DFT results

amorphous In-Ga-Zn-O (In:Ga:Zn = 2:3:1), Ga atom (bonded to 4 O at 1.82 to 1.87 Å) (the higher in coupling of 2 such), pristine, quenched model 5 by HSE06 on r2SCAN geometries (remark: such values missed their lab check; a learned potential made the glass) => quadrupole interaction constant C_Q of the ⁷¹Ga nucleus 7.5 MHz
amorphous Ga-Zn oxide (Ga:Zn = 5:1), Ga atom (bonded to 5 O at 1.88 to 2.04 Å), defect-free, quenched sample 3 by r2SCAN (remark: such values missed their lab check; a learned potential made the glass) => quadrupole interaction constant C_Q of the ⁷¹Ga nucleus -12.5 MHz, EFG asymmetry parameter η 0.77